Simulation summary

According to r2SCAN, ScPd2Ag (P4/mmm) has an average DOS within approximately ±0.2 eV of the Fermi level of 0.384 states/eV per atom and an avg. Fermi velocity v_F of 2.460 10⁵ m/s.